Calculated properties

Formula, Space group, System, Method, ¹⁴N Fermi contact hyperfine constant [MHz], Dipolar hyperfine coupling T of ¹⁴N (A∥ = A_iso + 2T) [MHz], ¹⁴N nuclear quadrupole coupling constant [MHz], Atomic spin population (Voronoi partitioning) [electrons]
wurtzite AlN, #186, "aluminum-site vanadium, charge 0, spin 1, about C3v symmetry, nucleus: N with 3 Al at 1.87 to 1.89 Å and 1 V at 1.97 Å, 1.97 Å from the atom with the most spin, mean of 3 alike", PBEsol on HSE06 geometries, -2.92, -0.45, -0.08, 0.026
hexagonal GaN, -, "(Mg_Ga + Cd_Ga) complex, charge 0, spin 1, about Cs symmetry, nucleus: N with 3 Ga at 1.95 to 1.96 Å and 1 Cd at 2.21 Å, 3.61 Å from the atom with the most spin", DD-PBE0 on HSE06 geometries, 6.33, 9.45, 2.53, 0.403